Calculated properties

NaBeP (P63/mmc) / derived from diffusion Monte Carlo on cohesion (with LDA's fixed nodes, against r2SCAN) / DMC lowering of the cohesive energy: 0.16 eV per atom